DFT results

Within GGA-PBEsol, the band of the scissor of PH2 bonded to Si (one mode per cell) at the reacting site after the step PH3(g) → PH2* + H* (at the two atoms of one dimer (bare Si and bare C)) on bare Si(001) slab with the (2×1) reconstruction (lateral cell size 2.4 nm²) (remark: not checked against measurements; the product may have lower forms) is found to have an out-of-plane IR intensity per cell of 1.7 km/mol. The band of the Si-O stretch of OH bonded to Si (mixed with the bend of OH bonded to Si; motion of the slab's own bonds; 3 modes per cell) at the reacting site before the step O-H* + SiPh(OMe)3 → O-SiPh(OMe)2* + MeOH on (101)-oriented alpha-cristobalite SiO₂ with 4.9 Q3 Si-OH surface sites per nm² (lateral cell size 1.6 nm²) was studied in GGA-PBEsol (remark: not checked against measurements; rough, from few k-points), where its in-plane IR intensity per cell (x + y) equals 450 km/mol.